| crystal | space group | case | method | remark | result |
|---|---|---|---|---|---|
| gaseous IrHF3 | - | name: trifluorohydridoiridium | binary-encounter-Bethe (BEB) theory on G0W0 levels//ωB97X-D3(BJ) | not checked against measurements | electron-impact TICS at 100 eV 9.47 Å²; electron-impact TICS at 200 eV 8.44 Å²; electron-impact TICS at 500 eV 5.47 Å²; electron-impact TICS at 1000 eV 3.45 Å² |
| AlCl₃ + HBr → AlBrCl₂ + HCl (gas-phase protonolysis) | - | - | ωB97X-D3(BJ) | - | length of the newly formed Al–Br bond in the first product 2.22 Å; first-product Mayer bond order for the newly created Al–Br bond 1.27; Hirshfeld partial charge on the Al atom of the first product 0.51 e; newly formed H–Cl bond distance in product 2 1.28 Å; Mayer bond order of the new H-Cl bond in the second product 0.99 |
| clean Ta(110) | - | O atom (bonded to C, and to 2 Ta of the surface) of intact adsorbed hexafluoroacetylacetone (enol), surface coverage 0.81 nm⁻² | PBEsol ΔSCF on r2SCAN+rVV10 geometries | its lab check passed, but had no case like this | O 1s BE (vs. EF, one-point calibration to experiment) 532.07 eV |
| anatase titanium dioxide | I4₁/amd | Sc replacing Ti (ScTi) | HSE06 hybrid DFT | less sure for a partly filled d or f shell; the host's gap is unsure; not checked against measurements | transition level (−1/+1) above Ev 0.97 eV; transition level (−1/+1) below Ec 2.70 eV |